DFT results

According to r2SCAN, trigonal KSnGaF6 in P312 has a lowest optical-branch frequency at the BZ center (negative for an imaginary mode) of -81.22 1/cm, a relative permittivity ε_r (electronic contribution, averaged over directions) of 2.567, an orientationally averaged refractive index in the long-wavelength limit of 1.602 and a signed birefringence (n_ε − n_ω) of -0.009. At the MACE-MPA-0 (machine-learned potential) level, orthorhombic PdNi2AgSn2 in Cmmm shows an atomic volume of 18.4 Å3/atom.